Calculated properties

Compound  Space group  Functional  Remark  Bulk modulus K [GPa]
Al2ScSn  P4/mmm  DFT-PBEsol  -  78
CdHgZn3Se5  Imm2  DFT-PBEsol  -  59
orthorhombic B$_{2}$Co$_{2}$In  Cmmm, orthorhombic  hybrid DFT (HSE06)  -  203
monoclinic CuGa$_{2}$LiS$_{2}$Se$_{2}$  C2, monoclinic  PET-OMat-S (machine-learned potential)  -  54
rhombohedral BeMg$_{4}$SSe$_{4}$  R3m, rhombohedral  PET-OMat-S (machine-learned potential)  -  50
tetragonal Li$_{3}$NbO$_{4}$ (trilithium niobate)  I$\bar{4}$2m, tetragonal  PET-OMat-S (machine-learned potential)  -  59
In3GaAl3As7  R3m  DFT-PBEsol  -  64
tetragonal Na$_{2}$O$_{4}$SiSr  I$\bar{4}$2m, tetragonal  DFT-PBEsol  -  76
monoclinic ordered Ta$_{0.5}$Nb$_{0.5}$W$_{4}$Mo  Cm, monoclinic  DFT-PBEsol  doubtful: it relaxed to a cell whose proportions differ from the given one's by over 8%  294
tetragonal IrSc$_{2}$Sn  P4/mmm, tetragonal  DFT-PBEsol  -  102
Hf2CN4  P-3m1  DFT-PBEsol  -  177
tetragonal LiPtTi$_{4}$  P4/mmm, tetragonal  PET-OMat-S (machine-learned potential)  -  64
orthorhombic ordered Ga$_{0.5}$Al$_{0.5}$As$_{0.75}$Sb$_{0.25}$  Cmm2, orthorhombic  GFN1-xTB (tight binding)  -  60
RbK2ReO4  I-4  DFT-PBEsol  -  32
triclinic TaTiW$_{8}$  P$\bar{1}$, triclinic  PET-OMAD-S (machine-learned potential)  -  260
trigonal Cu$_{2}$Ga$_{2}$ScY  P$\bar{3}$m1, trigonal  SevenNet-0 (machine-learned potential)  -  81